DFT results

HgZn2S3 (P21) was studied in PET-OMat-S (machine-learned potential), where its bulk modulus equals 61 GPa. Nb substituting for Pt (site 1 of 2) in a sheet of HfTiPt2Se8 (1 in 4) was studied in rMS-RPBEl, where its net spin moment of the cell equals 1 μB and its largest spin moment on one atom equals 0.408 μB. Within HISS, Co substituting for Ni (site 2 of 2) in La4Ni3O8 (I4/mmm) (1 in 6) is found to have a net spin moment of the cell of 7 μB and a largest spin moment on one atom of 2.627 μB. A neutral N interstitial defect in Nb4AlB (P4/mcc) (24-atom supercell, referenced to the pure elements) was studied in GGA-PBEsol, where its formation energy equals -1.05 eV. Within SevenNet-l3i5 (machine-learned potential), the (10-10) Ti2InN MAX phase surface (7.9 Å thick film) is found to have a surface energy of 1.49 J/m2. Na2MoCl5F (Cm) was studied in GGA-PBEsol (remark: doubtful: the cell and its end members may not have kept one structure), where its energy of mixing from Na2MoF6 and Na2MoCl6 in the P-31m structure equals 7.412 meV/atom. LiCd2GaSe4 (I-42m) was studied in TASK, where its hole mass (harmonic mean over directions) equals 0.472 m_e. Within r2SCAN meta-GGA, a neutral Xe interstitial defect in PdZn2F6 (P-31m) (27-atom supercell, referenced to the pure elements) (remark: doubtful: a missing or small moment may come from starting with too little spin, or none) is found to have a formation energy of 2.57 eV. Within GGA-PBEsol, TiTa2Si6 (C222) is found to have a volume of 14.1 Å³/atom. Within HSEsol, Co6GaAl5 (Cmmm) (remark: doubtful: the average over energy may be far from the value at the Fermi level itself, and can even change the other way) is found to have a density of states within about 0.4 eV of the Fermi level of 0.271 states/eV per atom. A nanosheet of BiIn3Te6 was studied in DFT-LDA, where its calculated gap between filled and empty levels equals 0.171 eV. Sb substituting for Ge (site 4 of 12) in SnGe6Si (Cm) (1 in 36) was studied in PET-OMat-S (machine-learned potential), where its substitution energy equals 0.49 eV. Within r2SCAN+rVV10, Mo replacing vanadium in Ca2VN3 (Cmc21) (on 1 of 6 sublattice sites) is found to have a net spin moment of the cell of 1 μB and a largest spin moment on one atom of 0.314 μB. Within r2SCAN meta-GGA, P replacing Se in Pb4SSeTe2 (R-3m) (on 1 of 4 sublattice sites) is found to have a substitution energy of 1.95 eV. Bi replacing Se in Nb2Pt3S8Se2 (P-3m1) (on 1 of 6 sublattice sites) was studied in optB88-vdW, where its density of states within about 0.4 eV of the Fermi level equals 0.354 states/eV per atom. Within SOGGA11, a neutral Cs-on-K antisite in CsK2Br3 (Immm) (30-atom cell, from the pure elements) (remark: doubtful: it includes the strain energy of another functional's geometry) is found to have a formation energy of 0.60 eV.